Calculated properties

* Mo at the coincidence interface of Rh(111) with O-terminated α-quartz SiO2(0001), one solute atom per 0.81 nm², matched at 13:4 surface cells, rotated by 13.9°, SiO2 strained by -1.5% and -1.5%: RPBE (remark: the same calculation in r2SCAN missed its lab check; an idealized interface, with no sites tried inside the SiO2; the fracture surfaces are metastable; the bare oxygen-rich face may have a lower form) Rice-Wang change in the work of separation per solute atom (negative if embrittling) (solute on the Rh fracture surface) 0.86 eV
* BF3 on bare tetragonal rutile TiO2(110), coverage 0.87 per nm², reacted: split into BF2 (on O) and F (on Ti), 1 B-F bond opened: ωB97M-V//r2SCAN+rVV10 (remark: not checked against measurements; depends on the slab's thickness; other products may be lower) reactive adsorption energy from the gas (negative if exothermic) -1.60 eV
* rearranged configuration of the OH-covered amorphous Al2O3 surface after exchange of 1.8 OH groups per nm² for Br, 1.11 nm² supercell: r2SCAN+rVV10 (remark: a rebuilt layer, which a real surface needn't reach; one patch of a glass that a learned potential made) number of broken back bonds in the cell 9
* beta-Ga2O3 (C2/m), H on O's site, threefold (two tetrahedral Ga neighbors) O site, charge +1, no free-carrier scattering, 1e20 defects/cm³: PBEsol (partly with r2SCAN force constants) + T-matrix and Boltzmann transport (remark: the same calculation in r2SCAN missed its lab check on dopants that give free carriers; the defect's scattering is probably a little low) mean phonon-defect scattering rate (1.5 THz) 0.99 ns⁻¹, mean phonon-defect scattering rate (2 THz) 3.4 ns⁻¹, mean phonon-defect scattering rate (3 THz) 53 ns⁻¹, mean phonon-defect scattering rate (4 THz) 42 ns⁻¹, mean phonon-defect scattering rate (6 THz) 64 ns⁻¹
* the reaction CHCHCHC* + O* → CCHCHC* + OH* on Rh(111): harmonic transition-state theory on r2SCAN+rVV10//rev-vdW-DF2 (remark: the same calculation in rev-vdW-DF2 missed its lab check on barriers; the slab's lower magnetic state isn't used) log10 of the forward rate constant in s⁻¹ (200 °C, per site at unit coverages) -0.7, log10 of the forward rate constant in s⁻¹ (300 °C, per site at unit coverages) 1.8, log10 of the forward rate constant in s⁻¹ (400 °C, per site at unit coverages) 3.5, log10 of the backward rate constant in s⁻¹ (300 °C, per site at unit coverages) 1.2
* amorphous SiO2 on monolayer MoS2, model's 41 Si atoms bonded to four O in the amorphous SiO2 in a stack: PBEsol on HSE06+D3(BJ) geometries (remark: atoms' shifts narrowly missed their lab check; one small model of the interface; the frozen core made Si's shifts 12% too large in test molecules) mean initial-state Si 2p binding-energy shift (relative to the mean line inside the amorphous SiO2) -0.01 eV, lowest initial-state Si 2p binding-energy shift (relative to the mean line inside the amorphous SiO2) -0.32 eV, highest initial-state Si 2p binding-energy shift (relative to the mean line inside the amorphous SiO2) 0.30 eV
* amorphous InGaZnO4 (cooled at 270 K/ps), O atom (bonded to 2 In and 1 Zn; 2.56 Å from the defect) at interstitial H (charge -1; as a hydroxyl; nearest metals In at 2.5 Å, In at 2.5 Å, In at 2.8 Å, Zn at 2.8 Å and In at 3.0 Å): r²SCAN (remark: not checked against measurements; a learned potential made the glass; metals trap two of the electrons, and in HSE06 such forms are almost never as stable as charge +1; without the cell's charged background, about 0.2 eV higher per unit of positive charge; with the core hole its sign may differ) initial-state O 1s binding-energy shift (relative to its element's mean in the defect-free film) -1.15 eV, initial-state O 1s binding-energy shift (relative to the same atom without the defect) -0.33 eV
* gas-phase reaction Y(SiMe3)3 → Y(SiMe3)2 + SiMe3: a collision-limit estimate on CCSD(T)//PBE0-D3(BJ) (remark: not checked against measurements) log10 of an upper bound on the high-pressure rate constant in s⁻¹ (200 °C) -6.1, log10 of an upper bound on the high-pressure rate constant in s⁻¹ (300 °C) -1.6, log10 of an upper bound on the high-pressure rate constant in s⁻¹ (400 °C) 1.6
* zinc-blende GeSi (F-43m), Bi on Ge's site: HSE (remark: this method missed its lab check) highest stable charge 1 e, lowest stable charge 0.00 e
* bare (111) face of platinum, tricarbonyl(trimethylenemethane)ruthenium adsorbed on a full inhibitor layer of trimethoxy(propyl)silane (bound by Si(nPr)(OMe)3 → SiC6H15O3* + ½ H2; 1.8 per nm²), surface cell area 1.67 nm²: r2SCAN+rVV10 shortest distance from the molecule's O to an inhibitor's H 2.35 Å, height of the precursor's Ru above the undisturbed layer's top heavy atom 1.3 Å, net Bader charge of the adsorbed molecule -0.02 e
* Al7GaN8 (Cm), Zn(Al), atomically ordered alloy, substitution at the 2a Wyckoff site, 4 neighbouring N atoms, average site–N distance 1.90 Å: r2SCAN with HSE06 band edges + a polaron self-interaction correction (remark: may be too deep; the host's gap may be too narrow; this method missed its lab check) transition level above valence band (0/-1) 1.20 eV, transition level below conduction band (0/-1) 4.03 eV
* gas-phase dissociative electron attachment e⁻ + iPrOH → CH3CH(CH2)OH + H⁻, parent molecule: isopropanol: B2GP-PLYP-D3(BJ)//ωB97X-D3(BJ) (remark: not checked against measurements) thermochemical threshold energy at 0 K 3.74 eV
* bare (111) face of copper, bis(cyclopentadienyl)ruthenium adsorbed on a full inhibitor layer of acetylacetone (enol) (bound by Hacac → C5H7O2* + ½ H2; 2.7 per nm²), less one molecule per cell,, surface cell area 1.48 nm²: transition-state theory on r2SCAN+rVV10 (remark: not checked against measurements; with estimated vibrations) Arrhenius activation energy of molecular desorption (250 °C) 0.91 eV, log10 of the prefactor of molecular desorption in s⁻¹ (250 °C) 16.3, log10 of the rate constant of molecular desorption in s⁻¹ (150 °C) 5.5, log10 of the rate constant of molecular desorption in s⁻¹ (250 °C) 7.6, log10 of the rate constant of molecular desorption in s⁻¹ (350 °C) 9.0
* gaseous FNO2, name: nitryl fluoride: ωB97M-V//ωB97X-D3(BJ) (remark: not checked against measurements) vertical ionization energy 13.57 eV, adiabatic ionization energy (the cation is in loosely held pieces) 11.93 eV, adiabatic electron affinity (the anion is much stretched) 1.78 eV
* Si-I, V(Si)–Bi(Si), spin-polarized, total moment 1 μB at charge state 0 and 2 μB at charge state -1: HISS (remark: the spin is unsure; may be a broken-symmetry spin state) mass-weighted displacement ΔQ between the charge states (0/-1) 1.89 amu^½ Å, largest displacement of an atom between the charge states (0/-1) 0.17 Å
* amorphous multicomponent oxide with In, Ga and Zn cations in a mole ratio of 10:1:1, O atom (bonded to 3 In and 1 Ga; 3.76 Å from the defect) at an O vacancy (charge +2; the missing O was bonded to 3 In and 1 Zn; nearest metals Zn at 2.1 Å, In at 2.2 Å, In at 2.3 Å, In at 2.3 Å and Ga at 3.4 Å): r²SCAN (remark: such values missed their lab check; a learned potential made the glass) quadrupole coupling C_Q of ¹⁷O -1.34 MHz, field-gradient asymmetry η 0.44